DFT results

r²SCAN+rVV10 gives an SnS-type monolayer of Si2SeTe (Si and Se above, Si and Te below) (coherent polarization reversal at fixed lattice) (remark: not checked against measurements; the gap closes away from the polar form, so it's sensitive to the k-mesh) a polarization switching barrier of 346.75 meV per 4-atom cell. HSE06 on r²SCAN+rVV10 geometries predicts that an SnS-type monolayer of PbGeTe2 (Ge and Te above, Pb and Te below) (uniform polarization reversal at fixed lattice) (remark: not checked against measurements; not at this method's own saddle) has a polarization switching barrier of 92.95 meV per 4-atom cell.